Calculated properties

monoclinic Al₅As₂N₃ [C2] was studied in MS-PBEl, where its E_form equals -0.8 eV atom⁻¹. Within DFT (PBEsol), tetragonal Pt₃Rh [I4/mmm] is found to have a DOS near E_F (about ±0.4 eV) of 1.576 states/eV per atom. Within r2SCAN meta-GGA, an orthorhombic ordered CdS₀.₂Te₀.₈(100) slab [Imm2] (6.7 Å film) is found to have an E_surf of 0.3 J/m2. Within SOGGA, a hexagonal Bi₂PdY₆(101̄0) slab [P6̄2m] (14.5 Å film) (remark: doubtful: it includes the strain energy of another functional's geometry) is found to have an E_surf of 1.0 J/m2. orthorhombic O₄ScTa [Pnc2] was studied in BEEF-vdW, where its lowest photon energy hν with α ≥ 10 μm⁻¹ equals 4.240 eV, its spectral reflectance at 589 nm equals 16.72 %, its RI at 589 nm equals 2.384, its imaginary refractive index (589 nm) equals 0.000, its RI at 193 nm equals 1.909 and its imaginary refractive index (193 nm) equals 1.677. The (100) surface of Np [P4/nmm] (11.4 Å film) was studied in HSE06 hybrid DFT, where its DOS near E_F (about ±0.2 eV) equals 1.132 states/eV per atom. Within DFT (PBEsol), monoclinic Al₈As₈GaInSb₂ [C2] is found to have a ΔH_mix relative to GaAl₄As₄Sb (Imm2) and InAl₄As₄Sb (Imm2) of 0.409 meV/atom. Within r2SCAN meta-GGA, monoclinic ordered Hf₀.₅Zr₁.₅Ni₃ [Cm] is found to have a DOS near E_F (about ±0.4 eV) of 0.930 states/eV per atom and a ΔH_mix relative to Zr₂Ni₃ (Cmce) and Hf₂Ni₃ (Cmce) of 0.424 meV/atom. Within HSE03, rhombohedral P₄Rh₄SSe₃ [R3] is found to have a theoretical bandgap energy of 1.8 eV. Within WC, monoclinic PdTi₅ [P2/m] is found to have a DOS near E_F (about ±0.4 eV) of 1.453 states/eV per atom. Within PET-OMat-S (machine-learned potential), monoclinic CrPt₂Ru₃ [Pm] is found to have a polycrystalline transverse sound velocity of 2.978 km s⁻¹ and a θ_D^el of 410.8 K. An aluminum-on-indium substitution in cubic HfInRhRu [F4̄3m] (1 in 8) was studied in r2SCAN meta-GGA, where its lattice parameter a equals 6.395 angstrom, its average bond length at the dopant site (8 nearest neighbors) equals 2.707 angstrom and its relative variation of the volume per atom equals -1.012 %.